DFT results

D022 Pt₃V (space group No. 139), lithium at the platinum position (Li_{Pt}) (site 2 of 2), 1 in 24 / DFT-r2SCAN / unit-cell parameter a 3.852 Å / length of lattice vector c 7.892 Å / ⟨d⟩ from the doped site to its 12 NNs 2.722 Å / lattice volume change on a per-atom basis -0.597 %
FeNbGe (space group No. 62), (010) surface, 7.6 Å film / DFT-PBEsol / surface energy 2.53 J/m2
ordered Ge₀.₇₅Si₀.₂₅ (space group No. 11), (010) surface, 11.8 Å film, hydrogen-capped / DFT-PBEsol / conduction band minimum below the vacuum level 3.50 eV
PdBaTe (space group No. 194), neutral barium vacancy (V_{Ba}), 24-atom cell / DFT-HSE06 / computed maximum bandgap in the neighbourhood of the Fermi energy 0.584 eV / computed E_gap (HOMO-LUMO) 0.000 eV
MoRu2Al, (110) film, about 8 Å thick / DFT-PBEsol / unit-cell parameter a 4.190 Å / unit-cell parameter b 6.262 Å / average nearest-neighbor distance 2.545 Å / thickness excluding van der Waals radii 6.714 Å
ZrGeO₄ (space group No. 14), (010) surface, 4.7 Å film / r2SCAN+rVV10 / E_vac − E_VBM 7.82 eV
TaSe₂, ultrathin sheet / OFR2 / E_vac − E_F 5.40 eV
CuZr₄As (space group No. 124) / DFT-HSE06 (remark: doubtful: it includes the strain energy of another functional's geometry) / heat of formation -0.54 eV atom⁻¹
chalcopyrite CdSiAs2 (space group I-42d), Se substituting for Si, 1 in 10 / DFT-HSE06 (remark: doubtful: it includes the strain energy of another functional's geometry) / ΔE_sub 2.43 eV
WRuGe2 (space group Fm-3m), (110) surface, 8.6 Å film / DFT-r2SCAN / E_vac − E_F 4.49 eV
AlPd₃Sr₂Si₄ (space group No. 21) / DFT-r2SCAN / unit-cell parameter a 5.953 Å / unit-cell parameter b 5.978 Å / length of lattice vector c 10.48 Å
Hf3TiC2N2 (space group P4/mmm), neutral C-on-N antisite, 32-atom cell / DFT-r2SCAN / density of states N(E) averaged over approximately E_F ± 0.4 eV 0.236 states/eV per atom
Al₂Pt₂Ba (space group No. 129), (100) surface, 4.4 Å film / DFT-PBEsol / density of states N(E) averaged over approximately E_F ± 0.2 eV 0.411 states/eV per atom
GaCa₄Sb (space group No. 123), neutral antimony vacancy (V_{Sb}), 24-atom cell / DFT-r2SCAN / density of states N(E) averaged over approximately E_F ± 0.4 eV 0.374 states/eV per atom
cubic V₂ZrO₇ (space group No. 205), iridium at the zirconium position (Ir_{Zr}), 1 in 4 / r2SCAN+D3(BJ) / ΔE_sub 9.51 eV
TiRuCoAl (space group F-43m) / SevenNet-0 (machine-learned potential) / aggregate compressional wave velocity V_P 6.321 km/s / transverse elastic wave velocity in the polycrystal 2.893 km/s / Debye temperature derived from elastic moduli 408.5 K
Al₆Pd₄Ca (space group No. 187) / HSEsol / density of states N(E) averaged over approximately E_F ± 0.4 eV 0.287 states/eV per atom
AlPtY₂ (space group No. 123), (110) surface, 12.5 Å film / DFT-HSE06 (remark: doubtful: it includes the strain energy of another functional's geometry) / surface energy 1.21 J/m2
Sn₆Ru₄Ca (space group No. 121), (001) surface, 14.7 Å film / rMS-RPBEl (remark: doubtful: it includes the strain energy of another functional's geometry) / surface energy 1.42 J/m2
Al₃PAs₂ (space group No. 119), (100) surface, 7.9 Å film / TASK / conduction band minimum below the vacuum level 3.88 eV
Pd₂CrO₆, neutral oxygen vacancy (V_{O}) (next to 1 Cr and 2 Pd) in a sheet, 27-atom cell / DFT-r2SCAN / net magnetic moment of the simulation cell (spin only) 6 Bohr magnetons / maximum local spin moment 2.056 Bohr magnetons
HgAg₂SiSe₃Te (space group No. 8) / DFT-HSE06 / computed maximum bandgap in the neighbourhood of the Fermi energy 0.813 eV / computed E_gap (HOMO-LUMO) 0.813 eV
La2Cu2GeSn (space group P-6m2), neutral La vacancy, 24-atom cell / HISS (remark: doubtful) / density of states N(E) averaged over approximately E_F ± 0.4 eV 0.374 states/eV per atom
RuCo2CuAl4 (space group R-3m), neutral Al vacancy (next to 4 Co, 3 Cu and 1 Ru), 32-atom cell, from the pure elements / DFT-r2SCAN / formation energy 2.71 eV
ReSTe (space group No. 119), platinum at the rhenium position (Pt_{Re}), 1 in 8 / r2SCAN+rVV10 / ΔE_sub 1.24 eV
Cd₂Ba₄As₃P (space group No. 8) / DFT-PBEsol / electron effective mass m* 0.54 mₑ
Bi₃La₄Te (space group No. 139), germanium at the bismuth position (Ge_{Bi}) (site 1 of 2), 1 in 12 / DFT-r2SCAN / ΔE_sub 0.49 eV
ordered ZnS₀.₆₂₅Te₀.₃₇₅ (space group No. 8) / DFT-HSE06 / computed maximum bandgap in the neighbourhood of the Fermi energy 1.813 eV / computed E_gap (HOMO-LUMO) 1.813 eV
ScNbRuRh (space group F-43m), (110) surface, 13.4 Å film / DFT-HSE06 / E_vac − E_F 4.38 eV
BiAuCa (space group No. 36), lead at the gold position (Pb_{Au}), 1 in 8 / optPBE-vdW / density of states N(E) averaged over approximately E_F ± 0.4 eV 0.330 states/eV per atom
Mo₃WS₂Te₆ (space group No. 156), antimony at the tellurium position (Sb_{Te}) (site 5 of 6), 1 in 18 / optB88-vdW / computed E_gap (HOMO-LUMO) 0.000 eV
Al₇Au₁₆Ge (space group No. 123), far pair / DFT (LDA) / density of states N(E) averaged over approximately E_F ± 0.4 eV 0.251 states/eV per atom